Q: What does PBEsol give for triclinic Cu₂InBTe₂Se₂ (space group P1)?
A: The hole effective mass m$_{h}$* harmonically averaged over directions is 0.182 m0, the VRH shear modulus G is 29.00 GPa, the Hill-averaged Young's modulus is 76.24 GPa, the Γ-point frequency of the computational cell's topmost phonon branch is 521.0 1/cm, the mixing enthalpy with respect to I-4 Cu$_{2}$InBSe$_{4}$ and I-4 Cu$_{2}$InBTe$_{4}$ is 11.92 meV atom⁻¹ and the polycrystalline Poisson's ratio ν (Hill average) is 0.315.

Task: estimate the HSE06 result for CsRbKIrBr$_{6}$ (space group F-43m).
Answer: V/N 35.5 Å3/atom

Task: estimate the PET-OMat-S (machine-learned potential) result for AgAu$_{3}$Br$_{3}$I (space group Cm).
Answer: V/N 39.1 Å3/atom

Q: What does HISS give for La$_{3}$AlO (space group Pm-3m) (+2.25% shear deformation between [110] and [001])?
A: The N(E) within ~0.2 eV of E$_{F}$ is 0.466 states/eV per atom, the strain energy is 1.534 meV atom⁻¹ and the tangential stress is 0.895 GPa.

Task: estimate the PBEsol result for Hf3Sc5In (space group Imm2).
Answer: polycrystalline longitudinal elastic wave velocity v$_{l}$ 4.171 km/s, transverse sound velocity v$_{t}$ of the polycrystalline aggregate 2.260 km/s and Debye temperature derived from elastic moduli 267.3 K

Task: estimate the HISS result for CdIr2Sn2 (space group P-3m1) (+1% biaxial strain in the (0001) plane).
Answer: N(E) within ~0.2 eV of E$_{F}$ 0.296 states/eV per atom, strain energy 3.122 meV atom⁻¹ and average of the two in-plane principal stresses (tension taken as positive) 2.535 GPa

Q: What does PBEsol give for La$_{2}$CoGe (space group R3m) (at the lattice parameters of La$_{2}$CoSi)?
A: The N(E) within ~0.2 eV of E$_{F}$ is 1.060 states/eV per atom and the mean magnitude of the group velocity on the Fermi surface is 2.301 10⁵ m/s.

Q: What does r2SCAN+rVV10 give for W2Ti2Ge3Si5 (space group P4mm)?
A: The N(E) within ~0.4 eV of E$_{F}$ is 0.318 states/eV per atom.

Q: What does r²SCAN give for Ti$_{3}$Cu$_{4}$ (space group I4/mmm) ((001) biaxial strain, ε = -2%)?
A: The lattice strain Δd/d$_{0}$ of the (001) planes is 2.328 %.

Task: estimate the HSE06 result for TaNbPt$_{2}$ (space group C2/m).
Answer: polycrystalline longitudinal elastic wave velocity v$_{l}$ 4.875 km/s, transverse sound velocity v$_{t}$ of the polycrystalline aggregate 2.542 km/s and Debye temperature derived from elastic moduli 335.6 K

Task: estimate the optB88-vdW result for Sr$_{2}$SbBr (space group I4$_{1}$/amd).
Answer: formation energy from the elements -1.69 eV/atom

Task: estimate the DD-r2SCANH+SOC result for K$_{2}$YO$_{6}$Br (space group Fm-3m) (at the lattice parameters of K$_{2}$YO$_{6}$I).
Answer: calculated bandgap 3.30 eV